Computed values

According to HSE06, an O vacancy with 2 N in place of 2 O beside it near the interface of amorphous SiO2 on β-Ga2O3(-201) (1.0 Å into the β-Ga2O3 from interface 1) (remark: one site in one model; shallow levels aren't counted; involves a charge at which two N have bonded as N2 or its anion; the defect moves or rebonds away from this site; includes a wider rearrangement of the stack) has a stable charge state at E_F = VBM of β-Ga2O3 of 4 e and a thermodynamically stable charge state with Fermi level at the conduction band edge of β-Ga2O3 of 0.00 e. According to TASK, interstitial H near the interface of amorphous Al2O3 on β-Ga2O3(-201) (5.0 Å into the β-Ga2O3 from interface 2, bonded to 1 O at charge +1, bonded to 2 Ga at charge -1) (remark: one site in one model; shallow levels aren't counted) has a stable charge state at E_F = VBM of β-Ga2O3 of 1 e and a thermodynamically stable charge state with Fermi level at the conduction band edge of β-Ga2O3 of -1 e.